Computed values

Zr3Ir2RhAl3 [P-62m] / HSE06 / density of states within about 0.2 eV of the Fermi energy 0.384 states/eV per atom
hcp Co [P63/mmc], -1.6% uniaxial strain along [1-100] / HISS / density of states within about 0.2 eV of the Fermi energy 0.481 states/eV per atom / near-E_F spin polarization -58.68 % / largest on-site spin moment 2.097 μB [expt.: unstrained Co (P63/mmc): ordered moment 1.72 μB (for Co, 0 K, neutron diffraction)]
HfIr5Al4 [P4/mmm], +2.25% uniaxial strain along [001] / PBEsol / density of states within about 0.2 eV of the Fermi energy 0.216 states/eV per atom / strain energy E_s 5.498 meV atom⁻¹ / uniaxial stress (tension positive) 5.648 GPa
Pb2Y [#141] / LDA / density of states within about 0.2 eV of the Fermi energy 0.581 states/eV per atom